First-principles data

* AuAg9InGe in Pm, on the lattice of AuAg9InSn: DFT (PBEsol) mean nearest-neighbour (NN) spacing 2.885 Å, average Ge-site bond length (12 nearest neighbors) 2.905 Å
* CrZrN2Cl in F222, on the lattice of VZrN2Cl: DFT (PBEsol) mean nearest-neighbour (NN) spacing 2.041 Å, average Cr-site bond length (2 nearest neighbors) 1.858 Å
* Ga2NAs in P-4m2, +3.38% shear strain between [100] and [001]: DFT (PBEsol) mean nearest-neighbour (NN) spacing 2.127 Å, shortest As–neighbor distance in the first coordination shell 2.353 Å, maximum first-shell As–neighbour separation r_max 2.385 Å
* C15 YFe2 in Fd-3m, -4.5% biaxial strain in the (111) plane, other dimensions held: DFT (PBE) mean nearest-neighbour (NN) spacing 2.612 Å, shortest Y–neighbor distance in the first coordination shell 2.886 Å, maximum first-shell Y–neighbour separation r_max 3.123 Å
* Li2Zn in I4/mmm, no. 139: DFT (PBE) (remark: doubtful) mean nearest-neighbour (NN) spacing 2.787 Å
* 2H-GeSi, (11-20)-plane biaxial strain: +2.4%, cell clamped out of plane: DFT (PBEsol) mean nearest-neighbour (NN) spacing 2.430 Å, shortest Ge–neighbor distance in the first coordination shell 2.430 Å, maximum first-shell Ge–neighbour separation r_max 2.469 Å
* AuNaTe in Cmcm, no. 63, in the unit cell of CuAuTe: DFT (PBEsol) mean nearest-neighbour (NN) spacing 2.863 Å, average Na-site bond length (6 nearest neighbors) 3.062 Å
* O4SiTi in P-6m2, no. 187, +1% axial strain along [11-20] at fixed cross-section: DFT (PBE) mean nearest-neighbour (NN) spacing 1.679 Å, shortest O–neighbor distance in the first coordination shell 1.623 Å, maximum first-shell O–neighbour separation r_max 1.820 Å
* MgMn2S4 in Fd-3m, no. 227, -4.5% axial strain along [110] at fixed cross-section: DFT (LDA) mean nearest-neighbour (NN) spacing 2.276 Å, shortest Mg–neighbor distance in the first coordination shell 2.319 Å, maximum first-shell Mg–neighbour separation r_max 2.323 Å
* Ta4Nb3C7 in R-3m, +3% biaxial strain in the (0001) plane, other dimensions held: DFT (PBEsol) mean nearest-neighbour (NN) spacing 2.257 Å, shortest C–neighbor distance in the first coordination shell 2.244 Å, maximum first-shell C–neighbour separation r_max 2.285 Å
* MnBi2S4, sheet: DFT (PBEsol) mean nearest-neighbour (NN) spacing 2.650 Å, separation of the outermost nuclei along the surface normal 9.518 Å, a 3.881 Å, average S-site bond length (3 nearest neighbors) 2.643 Å
* C3Ta2V in Immm, no. 71, (100)-plane biaxial strain: +2.4%, cell clamped out of plane: DFT (PBEsol) mean nearest-neighbour (NN) spacing 2.184 Å, shortest C–neighbor distance in the first coordination shell 2.177 Å, maximum first-shell C–neighbour separation r_max 2.246 Å
* Ge2SbScSe5, sheet, +1% biaxial strain in its plane: DFT (PBEsol) mean nearest-neighbour (NN) spacing 2.736 Å, separation of the outermost nuclei along the surface normal 12.84 Å, shortest Se–neighbor distance in the first coordination shell 2.609 Å, maximum first-shell Se–neighbour separation r_max 2.979 Å
* AlGaO6Y2 in R3, no. 146, in the unit cell of Sc2AlGaO6: DFT (PBEsol) mean nearest-neighbour (NN) spacing 1.933 Å, average Y-site bond length (6 nearest neighbors) 2.289 Å
* Bi4Sb2SeTe5 in P3m1, no. 156, (0001)-plane biaxial strain: +3%, cell clamped out of plane: PBE+D3(BJ) mean nearest-neighbour (NN) spacing 3.092 Å, shortest Bi–neighbor distance in the first coordination shell 3.030 Å, maximum first-shell Bi–neighbour separation r_max 3.297 Å
* Te2W, free-standing 2D crystal, uniaxially strained in-plane by -1.6%, normal to a shortest lattice vector: DFT (PBEsol) mean nearest-neighbour (NN) spacing 2.698 Å, separation of the outermost nuclei along the surface normal 3.641 Å, shortest W–neighbor distance in the first coordination shell 2.698 Å, maximum first-shell W–neighbour separation r_max 2.708 Å, resulting in-plane strain in the transverse direction 0.257 %
* MoPtTe4, free-standing 2D crystal: DFT (PBE) mean nearest-neighbour (NN) spacing 2.690 Å, separation of the outermost nuclei along the surface normal 3.880 Å, a 3.769 Å, cell parameter along the b axis 6.293 Å, average Pt-site bond length (8 nearest neighbors) 2.846 Å
* Cu9NiPt2 in P4/mmm, no. 123, applied [001]–[100] shear of +3.6%: DFT (PBEsol) mean nearest-neighbour (NN) spacing 2.493 Å, shortest Pt–neighbor distance in the first coordination shell 2.545 Å, maximum first-shell Pt–neighbour separation r_max 2.641 Å